Task: estimate the rev-vdW-DF2//r²SCAN+rVV10 result for the reaction GeH3CH3(g) → GeH2CH3* + H* (dissociative adsorption) at the two atoms of one dimer (bare Ge and bare Ge) on clean Ge(001)-2×1 (2.56 nm² cell) (remark: r2SCAN+rVV10 missed its lab check on barriers).
Answer: energy barrier measured from the adsorbed state 0.69 eV, transition-state energy relative to the separated reactants 0.24 eV, reverse activation energy 1.62 eV and effective energy barrier (largest climb from any state to any later state on the path) 0.69 eV